Calculations on Cs2AuPS4 (Pbcm) with r2SCAN yield a modulus of rigidity (G) of 5 GPa and a Young modulus of 14 GPa.
With r2SCAN, we obtain for V₃AsN (Cmcm, orthorhombic) a heat of formation of -0.87 eV/atom.
Calculations on MoPt2-type Pt₂W with r2SCAN with the RPA's correction yield an average E_f of a set of vacancies after RPA correction of 2.33 eV.
With r2SCAN, we obtain for RhTaSi (Pnma, orthorhombic) a current spin polarization P (majority minus minority) of 0.00 %, an ω_p,min over all directions of 1.60 eV, a maximum plasma frequency over all directions of 1.95 eV, a product of bulk resistivity and electron mean free path of 53.3 10⁻¹⁶ Ω m², a ρ_0λ along the optimal transport axis of 42.5 10⁻¹⁶ Ω m² and a ρλ figure of merit along the least favorable axis of 61.1 10⁻¹⁶ Ω m².
With r2SCAN+rVV10, we obtain for Bi₃Pt₂Ba₃ (Cmcm, orthorhombic) a K_0 of 47 GPa.
Calculations on Rh₁₇CrV₃₆C₁₈ (P6̄m2, hexagonal) with r2SCAN yield an average volume per atom of 11.4 Å3/atom.
Calculations on ilmenite SnMgO₃ with r2SCAN's bands and phonons, by Fröhlich's formula yield a Fröhlich coupling constant α of the more strongly coupled carrier (r2SCAN phonons) of 3.8.
Calculations on the (110) face of MoTaTi (I4mm, tetragonal) (slab: large) with RPBE yield a DFT (RPBE) adsorption energy for H* of -0.811 eV.
With r2SCAN, we obtain for La16NiSi11 (P-4) a net spin moment of 0.00 μB/atom.
Calculations on PtPb2 (I4/mcm) with r2SCAN+rVV10 yield a modulus of rigidity (G) of 18 GPa and a Young modulus of 51 GPa.
With r2SCAN, we obtain for the (121) face of perovskite RhScO₃ a valence band maximum below the vacuum level of 5.50 eV.
Calculations on Ba3BiMg8(PO4)8 (P-1) with r2SCAN0 yield a calculated E_g (direct) of 4.49 eV, a crystallographic density D_x of 3.55 g/cc and a signed distance to the hull of all other phases (positive above) of 34 meV/atom.